| compound | symmetry | case | method | remark | result |
|---|---|---|---|---|---|
| AlB₅N₆ | Cm | -3.6% (100) biaxial strain | LDA | - | cell volume per atom 6.1 Å^3/atom |
| Ge₂C₃ | R3̄m | at 3 gigapascals | rVV10 | - | calculated band gap 0.00 eV |
| Sr2TiSnO6 | P4/mmm | +6.75% shear strain between [110] and [001] | PBE | - | strain energy 17.19 meV/atom; shearing stress 6.263 GPa |
| BiSbS₂ | P3m1 | - | r2SCAN+rVV10 | - | calculated band gap 0.00 eV |
| WMoSe3Te | P3m1 | - | LDA | - | calculated lowest direct bandgap 0.901 eV |
| Te2SO9 | Cmmm | - | SevenNet-0 (machine-learned potential) | without LO-TO splitting | ω_max(Γ) 850 cm^-1 |
| TaVN₂ | P6̄m2 | at 6 gigapascals | r²SCAN | - | cell volume per atom 9.6 Å^3/atom |
| In₂GaAlO₆ | P6̄m2 | - | PBEsol+D3 | - | formation energy from the elements -2.14 eV atom⁻¹ |
| FePtPdNi | Pmmm | -3.6% biaxial strain in (001), no Poisson relaxation | PBE | - | ⟨d_NN⟩ 2.562 angstrom; d_min(Pd–first shell) 2.562 angstrom; d_max from Pd to its first coordination shell 2.678 angstrom |
| tetragonal SrC₂ | I4/mmm | -1.5% [110] uniaxial strain | PET-OMAD-S (machine-learned potential) | - | lowest zone-center optical phonon frequency (negative if imaginary) 178.3 cm^-1 |
| MoCoGe | P6̄2m | lattice fixed to that of TiCoGe | LDA | - | mean density of states in a window of roughly ±0.2 eV centred on E_F 1.434 states/eV per atom; spin polarization around the Fermi energy -6.78 %; largest atomic spin magnetic moment 0.200 μ_B |
| MgZn2Se3 | P3m1 | - | HSE06@PBE | - | calculated lowest direct bandgap 2.550 eV |